Simulation summary

Within r2SCAN+U shifted to the HSE06 gap, Na$_{2}$YMoF$_{8}$ in P2/m is found to have a refractive index at 589 nm (at 30° from c) of 1.52, a refractive index at 589 nm (along b) of 1.56 and a refractive index at 589 nm (at 33° from a) of 1.58.
Within r2SCAN+U+rVV10, FrNiBr$_{3}$ in P6$_{3}$/mmc is found to have a net moment of 0.00 μB/atom.
YScNi$_{2}$ in Amm2 was studied in DFT-r2SCAN, where its interband ε2 (0.5 eV) equals 54, its interband ε2 (0.75 eV) equals 36, its interband ε2 (1 eV) equals 32, its interband ε2 (1.25 eV) equals 32, its interband ε2 (1.5 eV) equals 27 and its interband ε2 (2 eV) equals 19.
Within r2SCAN+U+rVV10, CsNiI$_{3}$ in P6$_{3}$/mmc is found to have a hole mass (in the ab plane) of 1.0 m_e and a hole mass (along c) of 1.5 m_e.
BeVF4 in Cmcm was studied in DFT-HSE06, where its sizes of the largest moments within atomic spheres (V) equals 2.27 μB.
PtO$_{2}$(O$_{2}$) in C2/m was studied in r2SCAN+rVV10, where its energy of formation equals -0.38 eV/atom.
Within DFT-r2SCAN, CuCrSnSe$_{4}$ in Imma is found to have a gap slope with pressure of 2.7 meV/GPa, a theoretical gap slope with log volume of -0.20 eV, a theoretical least direct gap slope with log volume of -0.20 eV, a log moment slope with log volume of 0.52 and a hydrostatic bulk modulus of 72.0 GPa.
Within r2SCAN+rVV10, PrNdCl$_{3}$ in C2/m is found to have an electron mass (along b) of 1.1 m_e, an electron mass (at 11° from the normal to the ab plane) of 1.8 m_e and an electron mass (at 11° from a) of 6.0 m_e.
Li2Pd2Cd2InSn in P-4m2 was studied in DFT-r2SCAN, where its width of hyperbolic range equals 0.00 eV and its mean interband ε2 from 800 to 2500 nm equals 22.
La$_{4}$MnZn in C2/m was studied in DFT-r2SCAN, where its quadrupole coupling size (Zn) equals 5.40 MHz and its highest NQR line (Zn) equals 1.58 MHz.
Cs$_{2}$UOI$_{5}$ in I4mm was studied in r2SCAN+U, where its sizes of spin moments (with spin-orbit coupling, U) equals 0.77 μB.
ScHfRhZn in P4mm was studied in DFT-r2SCAN, where its quadrupole coupling size (Zn) equals 7.25 MHz and its highest NQR line (Zn) equals 2.18 MHz.
Zr$_{2}$Mn$_{3}$Al in P6$_{3}$/mmc was studied in DFT-r2SCAN, where its absorption of a small sphere in water (400 to 700 nm) equals 15 μm²/μm³ and its absorption of a small sphere in water (700 to 1350 nm) equals 4.2 μm²/μm³.
The Mössbauer hyperfine parameters of 99Ru in Hf$_{3}$Ru$_{2}$Ag in P4/mmm was studied in DFT-r2SCAN, where its isomer shift against Ru metal (Ru) equals -0.03 mm/s, its quadrupole coupling (Ru) equals -0.05 mm/s, its field gradient Vzz (Ru) equals -0.66 ×10²¹ V/m² and its field gradient's asymmetry (Ru) equals 0.00.
Within r2SCAN+rVV10, GeO$_{2}$N in P2/m is found to have an energy above hull of 150 meV/atom, a cohesive energy of 4.93 eV/atom and a density of 3.83 g/cm³.
Within DFT-r2SCAN, Pd$_{2}$Zn$_{6}$Al in C2/m is found to have a colour CIELAB (L*) of 83, a colour CIELAB (a*) of -1, a colour CIELAB (b*) of 0.00 and a colour CIELAB (C*) of 1.
Ba$_{4}$Bi$_{3}$ZnO$_{12}$ in Im-3m was studied in DFT-r2SCAN, where its field gradient Vzz (Ba) equals -4.75 ×10²¹ V/m², its field gradient's asymmetry (Ba) equals 0.00, its quadrupole coupling size (Ba) equals 27.1 MHz, its highest NQR line (Ba) equals 13.6 MHz, its field gradient Vzz (Bi) equals -24.4 ×10²¹ V/m² and its field gradient's asymmetry (Bi) equals 0.00.
YMn4Am3O12 in Pm was studied in r2SCAN+U, where its electrons per atom (filled shells, Y 4d) equals 1.1, its band centre from the Fermi level (filled shells, Y 4d) equals -4.62 eV, its electrons per atom (filled shells, Mn 3d) equals 4.9, its band centre from the Fermi level (filled shells, Mn 3d) equals -4.57 eV, its electrons per atom (filled shells, Am 6d) equals 1.2 and its band centre from the Fermi level (filled shells, Am 6d) equals -4.81 eV.
Ba$_{6}$Sb$_{3}$O$_{2}$ in I4/mmm was studied in r2SCAN+rVV10, where its plasma frequency equals 1.55 eV, its rms Fermi velocity equals 2.36 ×10⁵ m/s, its resistivity times mean free path equals 56.5 ×10⁻¹⁶ Ω m², its lowest plasma frequency equals 0.28 eV, its highest plasma frequency equals 1.89 eV and its resistivity times mean free path along best axis equals 38.2 ×10⁻¹⁶ Ω m².
C15 LaPt$_{2}$ in Fd-3m was studied in DFT-r2SCAN, where its unscreened plasma energy of free electrons equals 3.08 eV, its lowest plasmon equals 12.46 eV, its plasmonic quality −ε1/ε2 at 633 nm equals 0.14, its sunlight absorbed by an opaque piece equals 41 %, its daylight through a 10 nm film equals 23 % and its mean interband ε2 from 800 to 2500 nm equals 46.
Within DFT-r2SCAN, full-Heusler Co$_{2}$FeAl is found to have a bulk modulus of 205 GPa.
CuP4S3Br in P-1 was studied in r2SCAN+rVV10, where its mean Bader basin volume (Cu) equals 14.5 Å³, its mean Bader basin volume (P) equals 19.3 Å³, its mean Bader basin volume (S) equals 28.1 Å³ and its mean Bader basin volume (Br) equals 32.1 Å³.
Within r2SCAN+rVV10 shifted to the HSE06 gap, C$_{11}$H$_{10}$O$_{4}$ in P-1 is found to have an onset of direct absorption at 1 per μm of 3.66 eV, a theoretical onset above band gap of 0.07 eV, an onset of direct absorption at 10 per μm of 3.66 eV, a direct absorption at 589 nm of 0.00 per μm and an efficiency of an ideal solar cell 0.5 μm thick by direct absorption of 0.6 %.
Within DFT-r2SCAN, LiPbLuSe$_{3}$ in C2/m is found to have an electrons per atom (filled shells, Pb 6s) of 1.9, a band centre from the valence band top (filled shells, Pb 6s) of -7.23 eV, an electrons per atom (filled shells, Pb 6p) of 1.5, an electrons per atom (filled shells, Lu 5d) of 1.9, an electrons per atom (filled shells, Lu 4f) of 14 and a band centre from the valence band top (filled shells, Lu 4f) of -4.57 eV.